Computed values

orthorhombic lithium orthotitanate (No. 63) was studied in DFT-r2SCAN, where its calculated lowest direct bandgap equals 5.21 eV. Within DFT-HSE06, tetragonal lithium copper tantalum selenide (Li2CuTaSe4) (No. 111) is found to have a calculated lowest direct bandgap of 3.18 eV.